DFT results

Compound  Space group  System  Theory  Theoretical band gap [eV]
LuZnPO  R-3m  ε = +2.4% along [0001], all other strain components zero  HSE  1.62